First-principles data

formula & space group & case & functional & remark & result \\
\hline
Ru2SrGeAs & I4mm, no. 107 & - & hybrid DFT (HSE06) & - & calculated VBM–CBM gap 0.0 eV \\
ZrPt5Sb & P4/mmm & - & DFT (r2SCAN) & - & electrical resistivity at 300 K 44 μΩ cm \\
Mg3NP & Pm-3m & - & DFT (LDA) & - & atomic volume 14 Å^3/atom \\
Mo3TiS4Te4 & P3m1, no. 156 & - & HSE06+D3(BJ) & - & calculated VBM–CBM gap 0.0 eV \\
SnGeSSe & R3m, no. 160 & - & DFT (r2SCAN) & - & conduction-band effective mass 0.27 m0 \\
RuTiWTa & F-43m, no. 216 & - & DFT-PBEsol & - & atomic volume 15 Å^3/atom \\
Sc2In2AlN5 & R3m & - & DFT (r2SCAN) & without LO-TO splitting & maximum zone-center phonon frequency (no LO-TO splitting) 679 1/cm \\
Al2CuPd & P4/mmm, no. 123 & - & AM05 & - & electronic density of states near the Fermi level (within about 0.2 eV) 0.197 states/eV per atom; average electron speed at the Fermi level 11.54 10⁵ m/s \\
Sr2NCl & P63/mmc, no. 194 & - & PET-OMat-S (machine-learned potential) & - & average κL at 300 K 3.447 W/(m·K); in-plane (⊥ c) lattice thermal conductivity at 300 K 4.431 W/(m·K); κL along the c axis at 300 K 1.478 W/(m·K); lattice thermal conductivity (κxx + κyy + κzz)/3 at 300 K with one isotope per element 3.498 W/(m·K) \\
TaCs3Se2Po2 & Fmm2, no. 42 & - & hybrid DFT (HSE06) & - & atomic volume 48 Å^3/atom \\
Cs5AgBr4 & I4/mmm & - & r2SCAN+D4 & - & hole effective mass (harmonic mean over directions) 0.700 m0 \\
GaIrO4 & I41md, no. 109 & - & DFT (LDA) & - & atomic volume 10 Å^3/atom \\
ZnLi3 & I4/mmm, no. 139 & - & DFT (r2SCAN) & - & crystallographic density Dx 2.187 g/cm3; ⟨dNN⟩ 2.808 Å; a-axis lattice constant 4.172 Å; c 7.522 Å; mean distance between the lithium site and the 12 closest atoms 2.856 Å \\
B2 FeSi & - & +2% biaxial strain in (110), no Poisson relaxation & DFT-PBEsol & doubtful: the average over energy may be far from the value at the Fermi level itself, and can even change the other way & electronic density of states near the Fermi level (within about 0.2 eV) 0.363 states/eV per atom \\
AlScBi2O6 & R3, no. 146 & - & DFT (r2SCAN) & doubtful & hole effective mass (harmonic mean over directions) 2.499 m0 \\
Al5BN6 & P31m & - & DFT (LDA) & - & calculated direct band gap 4.604 eV \\